Calculated properties

1. H-terminated Si(100)-(2×1) (one H per dimer atom), one impact of a neutral 15 eV Ar atom, normal-incidence trajectory, lateral offset 1.92 Å from Si (1.2 Å below top) and 0.14 Å from Si (2.5 Å below top), T = 0 K, depths from the top host atom (positive into the slab): r²SCAN molecular dynamics (remark: one trajectory, not a mean) depth of the projectile (at 1.3 fs) -2.74 Å, depth of the projectile (at 8.9 fs) -2.09 Å, depth of the projectile (at 16.6 fs) -1.44 Å, depth of the projectile (at 24.3 fs) -0.79 Å, depth of the projectile (at 32.4 fs) -0.14 Å, depth of the projectile (at 41.7 fs) 0.49 Å